With r²SCAN, we obtain for NiPtAu (#107) a mean interband ε2 from 800 to 2500 nm of 69.
With r2SCAN+rVV10, we obtain for La<sub>2</sub>AlSb<sub>4</sub> (#115) a mean interband ε2 from 800 to 2500 nm of 16.
Calculations on TaNbW2B4 (Pmm2) with r²SCAN yield a mean interband ε2 from 800 to 2500 nm of 33.
Calculations on Li<sub>2</sub>NiPdH<sub>6</sub> (#225) with r²SCAN yield a mean interband ε2 from 800 to 2500 nm of 19.
Calculations on YZrAs (#129) with r²SCAN yield a mean interband ε2 from 800 to 2500 nm of 23.
Calculations on Sc<sub>2</sub>ZrRu (#71) with r²SCAN yield a mean interband ε2 from 800 to 2500 nm of 26.
Calculations on ZrTa<sub>2</sub>Ga<sub>2</sub> (#127) with r²SCAN yield a mean interband ε2 from 800 to 2500 nm of 25.
Calculations on BaMg2Ir2 (I4/mmm) with r²SCAN yield a mean interband ε2 from 800 to 2500 nm of 27.
Calculations on Pt<sub>9</sub>CuAl<sub>2</sub> (#123) with r²SCAN yield a mean interband ε2 from 800 to 2500 nm of 39.
Calculations on MoGaAl<sub>4</sub> (#36) with r²SCAN yield a mean interband ε2 from 800 to 2500 nm of 33.
Calculations on PdAgZn<sub>2</sub> (#10) with r²SCAN yield a mean interband ε2 from 800 to 2500 nm of 24.
With r²SCAN, we obtain for Tm<sub>3</sub>Ir<sub>3</sub>Ga<sub>8</sub> (#71) a mean interband ε2 from 800 to 2500 nm of 31.
Calculations on La<sub>2</sub>Ir<sub>5</sub>B<sub>4</sub> (#69) with r²SCAN yield a mean interband ε2 from 800 to 2500 nm of 18.
With r2SCAN+rVV10, we obtain for Sn3AsTeS (P21/m) a mean interband ε2 from 800 to 2500 nm of 13.
Calculations on ZrSiSe (P4/nmm) with r²SCAN yield a mean interband ε2 from 800 to 2500 nm of 22.
With r²SCAN, we obtain for Ru<sub>3</sub>ZnAl<sub>4</sub> (#123) a mean interband ε2 from 800 to 2500 nm of 33.